DFT results

Crystal & System & Method & Remark & Isotropic hyperfine interaction with the ²⁹Si nucleus [MHz] & ²⁹Si anisotropic hyperfine parameter b (with A∥ = a + 2b) [MHz] \\
\hline
c-Si & point defect $\mathrm{Ru_{i}}$, charge +1, spin 1/2, about D2d symmetry, nucleus: Si with 4 Si at 2.36 Å, 6.11 Å from the atom with the most spin, mean of 8 alike & PBEsol on HSE06 geometries & the isotropic part lacks core polarization & -1.62 & -0.91 \\